Computed values

Crystal	Space group	Case	Method	Remark	Result
Sn5Ge4Si3	Cm	-	DFT (r2SCAN)	-	density of states within about 0.4 eV of the Fermi level 0.121 states/eV per atom
Hf2GeN	P63/mmc	on the lattice of Ti2GeN	DFT (LDA)	-	density of states within about 0.2 eV of the Fermi level 0.296 states/eV per atom
GaCsPH	No. 156	-	r2SCAN+D4	-	volume 22.8 Å³/atom
Ge5Si3	No. 8	(010) biaxial strain, ε = +1%	PET-OMat-S (machine-learned potential)	without LO-TO splitting	highest zone-center phonon frequency 387 cm-1